Computed values

Compound; Symmetry; Case; Theory; Calculated band gap [eV]
Mn2 Ni1 Pd1 Sb2; #160; +2% biaxial strain in the (0001) plane; GGA-PBEsol; 0.00